According to rev-vdW-DF2, Ir(CH₃C(O)CHC(CH₂)O) on the Ir(100) surface has a net Bader charge on the adsorbate of -0.45 e, a work function change on adsorption (one adsorbate per 1.19 nm²) of -1.07 eV and a highest harmonic wavenumber of the adsorbate of 3081 cm-1.